DFT results

According to TASK, an Hf2=O• dangling bond near the a-HfO2/1L WSe2 interface (1.4 Å from interface 2 on the amorphous HfO2 side) (remark: one site in one model; one charge is only metastable; the same calculation in HSE06 missed its lab check) has an E(0/-1) − Ev, 1L-WSe2 of -1.36 eV.